a Fe₉Ti₇O₂₄(011̄) slab [P1, #1] was studied in r2SCAN+U (remark: may be polar), where its surface formation energy equals 1.07 J/m2.
Within r2SCAN+rVV10, a chalcopyrite silver aluminum disulfide(211) slab is found to have a surface formation energy of 0.81 J/m2.
Within PBEsol, a Th₅Tc₃(101̄1) slab [P6₃/mcm, #193] is found to have a surface formation energy of 1.26 J/m2.
a Zr₁₅WO₃₂(001) slab [I4̄2m, #121] was studied in r2SCAN (remark: may be polar), where its surface formation energy equals 1.44 J/m2.
Within r2SCAN, a Cs₁₆SeF₁₅(311) slab [Fm3̄m, #225] (remark: perhaps lowered by a distortion) is found to have a surface formation energy of 0.13 J/m2.
Within r2SCAN+rVV10, a Cu₂CdSiTe₂S₂(111) slab [Fmm2, #42] is found to have a surface formation energy of 0.47 J/m2.
a Mn₅Ga(111) slab [Cmmm, #65] was studied in r2SCAN, where its surface formation energy equals 1.66 J/m2.
Within r2SCAN, the (011) surface of KCaI3 [Cmcm] is found to have a surface formation energy of 0.19 J/m2.
Within r2SCAN, the (110) surface of VAl [Cmmm] is found to have a surface formation energy of 1.92 J/m2.
an Au₈Zn₂Sb(100) slab [C2/m, #12] was studied in r2SCAN, where its surface formation energy equals 0.58 J/m2.
Within r2SCAN, an InGa₂N₃(010) slab [Cmc2₁, #36] is found to have a surface formation energy of 1.68 J/m2.
a MnBe₂(0001) slab [P6₃/mmc, #194] was studied in r2SCAN, where its surface formation energy equals 2.62 J/m2.
a Cr₂Ru(110) slab [Fd3̄m, #227] was studied in r2SCAN, where its surface formation energy equals 2.75 J/m2.
The (021) surface of Y2Ir3Si5 [Ibam] was studied in r2SCAN, where its surface formation energy equals 1.75 J/m2.
Within r2SCAN, a Pt₆AlSn(113) slab [P4/mmm, #123] is found to have a surface formation energy of 1.68 J/m2.
Within r2SCAN, a Ti₂AlN(101̄1) slab [P6₃/mmc, #194] is found to have a surface formation energy of 2.09 J/m2.
Within r2SCAN+rVV10, a ZnSb₂F₈(201) slab [C2/m, #12] is found to have a surface formation energy of 0.39 J/m2.
Within PBEsol, a Nb₄AlC₃(0001) slab [P6₃/mmc, #194] is found to have a surface formation energy of 2.38 J/m2.
The (011̄) surface plane of Ga₃₁O₄₅(BO₃) [P1, #1] was studied in r2SCAN (remark: may be polar), where its surface formation energy equals 1.38 J/m2.
The (20-1) surface of In31ZrTe16S32 [Cm] was studied in r2SCAN+rVV10, where its surface formation energy equals 0.50 J/m2.
Within r2SCAN, a MoRu₃P₂(010) slab [Pmc2₁, #26] is found to have a surface formation energy of 2.15 J/m2.
a Mg₁₂Cd₄Te₁₅Se(415̄0) slab [R3m, #160] was studied in r2SCAN, where its surface formation energy equals 0.52 J/m2.
Within r2SCAN+rVV10, the (0001) surface plane of Sb₂Te₃ (antimony tritelluride) [R3̄m, #166] is found to have a surface formation energy of 0.17 J/m2.
Within r2SCAN+rVV10, the (311) surface of TiMoTc2 [Fm-3m] is found to have a surface formation energy of 3.67 J/m2.
Within r2SCAN, the (100) surface of Sr16Si7O29(NO3) [P1] is found to have a surface formation energy of 0.89 J/m2.
a perovskite-type YRh₃B(211) slab [Pm3̄m, #221] was studied in r2SCAN, where its surface formation energy equals 2.38 J/m2.
a Pd₂Te(001) slab [Pnma, #62] was studied in r2SCAN, where its surface formation energy equals 0.54 J/m2.
a Sr₁₆WSi₇O₃₂(001) slab [P1, #1] was studied in r2SCAN (remark: perhaps lowered by a distortion), where its surface formation energy equals 0.91 J/m2.
Within r2SCAN, a TbLu(101̄1) slab [P6̄m2, #187] is found to have a surface formation energy of 1.08 J/m2.
a Zr₄SiAs(111) slab [P4/mcc, #124] was studied in r2SCAN, where its surface formation energy equals 1.98 J/m2.
Within r2SCAN, a Ga₄ZrO₈(201̄) slab [C2/m, #12] is found to have a surface formation energy of 0.80 J/m2.
Within r2SCAN, a Sc₅Ir₃(101̄0) slab [P6₃/mcm, #193] is found to have a surface formation energy of 1.45 J/m2.